Simulation summary

formula & space group & functional & E$_f$ [eV per atom] \\
\hline
Pd$_3$NiZn$_2$ intermetallic & Cmmm & PET-OMat-S (machine-learned potential) & -0.38 \\